Computed values

Formula & Symmetry & Method & Calculated bandgap energy [eV] \\
\hline
Mg$_{3}$CdS$_{4}$ & P$\bar{4}$3m & HSE06 hybrid DFT & 3.77 \\
Na$_{2}$Mg$_{2}$O$_{3}$ & P2$_{1}$/c & HSE06 hybrid DFT & 4.22 \\
Bi$_{3}$SbTe$_{6}$ & R$\bar{3}$m & HSE06+D3 & 0.46 \\
O3-NaTiO$_{2}$ & R$\bar{3}$m & r2SCAN meta-GGA & 0.00 \\